DFT results

| Formula | Space group | Method | Computed bandgap energy [eV] |
|---|---|---|---|
| intermetallic NiAgIn | F-43m | r²SCAN | 0.0 |